Compound & System & Functional & Remark & Result \\
\hline
β-Si3N4(0001) with 6.0 Cl and 6.0 NH per nm² & reaction Cl* + SiMe3(NMe2) → NMe2* + SiMe3Cl (SiMe3(NMe2) = (dimethylamino)trimethylsilane), 1.50 nm² cell & HSE06-D3(BJ)//r2SCAN+rVV10 & not checked against measurements & reaction energy (from the separated reactants to the adsorbed products) -0.60 eV; reaction energy (from the separated reactants to the separated products) -0.21 eV; desorption energy of the gaseous product 0.39 eV \\
otherwise clean Si(001)-(2×1) with one subsurface P atom directly below the reaction site & reaction SiH2Cl* → SiH2* + Cl* (decomposition of an adsorbed fragment; the group's Cl moves to a surface Si atom that is three or more bonds from its site, and its Si atom bonds to a surface Si atom that is two bonds from its site) at the two atoms of one dimer (Si-SiH2Cl and Si-Cl), 2.36 nm² simulation cell & rev-vdW-DF2//r2SCAN+rVV10 & not checked against measurements; a state with two lone dangling bonds may have a lower, spin-polarized form; its electronic state is in doubt & reaction energy -0.62 eV \\
amorphous SiO$_{2}$ surface bearing 4.1 OH groups per nm² & reaction O-H* + Si3H8 → O-SiH2(SiH3)* + SiH4, 1.45 nm² periodic slab model & ωB97M-V//r2SCAN+rVV10 & not checked against measurements; one patch of a glass that a learned potential made; the slab has a lower form & reaction energy (from the separated reactants to the adsorbed products) -1.39 eV; reaction energy (from the separated reactants to the separated products) -1.22 eV; desorption energy of the gaseous product 0.17 eV \\
bare Mo(110) slab & reaction C6H17N2Si* + H2 → SiMe2(NMe2)2 + H* at a full inhibitor layer of bis(dimethylamino)dimethylsilane (bound by SiMe2(NMe2)2 → SiC6H17N2* + ½ H2; 2.0 per nm²), 1.54 nm² periodic slab model & rev-vdW-DF2//r2SCAN+rVV10 & r2SCAN+rVV10 missed its lab check on layers' densities and losses & reaction energy (from the separated reactants to the adsorbed products) -0.34 eV; reaction energy (from the separated reactants to the separated products) 0.24 eV; desorption energy of the gaseous product 0.58 eV \\
elementary step CH$_{3}$Br* → CH$_{3}$* + Br* at the N/Ti-terminated (100) surface of TiN & - & rev-vdW-DF2 & not checked against measurements & reaction energy (each species adsorbed separately) -1.44 eV \\
the reaction CpH* → (Cp)* + H* on Si-terminated CoSi2(111) & - & optB88-vdW//rev-vdW-DF2 & not checked against measurements & reaction energy (each species adsorbed separately) 0.14 eV \\
C–H bond scission in C5H6* to give C5H5* and H* on W(110) & - & r2SCAN+rVV10//rev-vdW-DF2 & not checked against measurements & reaction energy (each species adsorbed separately) -0.75 eV \\
bare Cu(111) slab & reaction Hf(OtBu)4 → Hf(OtBu)3* + OtBu* (Hf(OtBu)4 = tetrakis(tert-butoxo)hafnium) at a full inhibitor layer of acetylacetone (enol) (bound by Hacac → C5H7O2* + ½ H2; 2.7 per nm²), less one molecule per cell,, 1.48 nm² periodic slab model & r2SCAN+rVV10 & not checked against measurements; a product has no bond to the surface, and might desorb; includes a rearrangement of the surface; the inhibitors move aside, over an unknown barrier & reaction energy (from the separated reactants to the adsorbed products) -1.86 eV \\
elementary step CH$_{3}$N(C)CH$_{2}$CH$_{2}$N(CH$_{3}$)CH$_{3}$* → CH$_{3}$N(C)CH$_{2}$CH$_{2}$N(CH$_{2}$)CH$_{3}$* + H* at the Al/Ni-terminated (110) surface of NiAl & - & optB88-vdW//rev-vdW-DF2 & not checked against measurements & reaction energy (each species adsorbed separately) 0.65 eV \\
Al(CH$_{3}$)ClF* → AlClF* + CH$_{3}$* on Al-terminated Al$_{3}$Ta(110) & - & rev-vdW-DF2 & this method puts whole depositions too far uphill & reaction energy (each species adsorbed separately) 0.73 eV \\
reaction Ti(CH$_{3}$)Cl(a) → Ti(CH$_{3}$)(a) + Cl(a) on Al-terminated γ-TiAl(110) & - & RPBE//rev-vdW-DF2 & this method puts whole depositions too far uphill; may include the slab's own magnetism & reaction energy (each species adsorbed separately) 0.93 eV \\
the reaction CH2CHCC* → CHCHCC* + H* on Si-terminated PtSi(011) (axes b < a < c) & - & RPBE//rev-vdW-DF2 & not checked against measurements; the surface itself rearranges & reaction energy (each species adsorbed separately) -0.53 eV \\
reaction Ru(tmm)(CO)* → Ru(tmm)* + CO* on Al-terminated RuAl(100) & tmm: trimethylenemethane & RPBE//rev-vdW-DF2 & this method puts whole depositions too far uphill & reaction energy (each species adsorbed separately) 1.22 eV \\
a-Nb$_{2}$O$_{5}$ & reaction Nb-O + H2O → Nb-OH + H-O of one molecule with one Nb-O bond, avg. over 3 typical bond sites & PBE0-D3(BJ) on r2SCAN+rVV10 geometries & the same calculation in r2SCAN+rVV10 missed its lab check on reaction energies; a learned potential made the glass; the search is unsure in glasses with a metal; at some sites the attacked bond doesn't fully break & reaction energy (from the free gas and the empty glass, negative if favourable) -0.01 eV \\
the reaction Al(CH3CH(CH2)CH3)3* + RhF6* → Al(CH3CH(CH2)CH3)3F* + RhF5* on Al/Rh-terminated RhAl(110) & - & RPBE//rev-vdW-DF2 & this method puts whole depositions too far uphill & reaction energy (each species adsorbed separately) -3.89 eV \\
elementary step CCHCHCHC* → CCHCHCC* + H* at the Al/Co-terminated (110) surface of CoAl & - & r2SCAN+rVV10//rev-vdW-DF2 & not checked against measurements; the energy of spin polarization is rev-vdW-DF2's; the slab's lower magnetic state isn't used & reaction energy (each species adsorbed separately) 0.25 eV \\